rhombohedral LuH$_2$Br (space group R$\bar{3}$m, #166), 2D form, 1 layer | HSE06+D3 | ionization energy: 5.24 eV
monoclinic In$_2$Ga$_4$Te$_3$S$_3$ (space group Cm, #8), 2D form, 1 layer | vdW-DF-cx (remark: doubtful) | ionization energy: 5.43 eV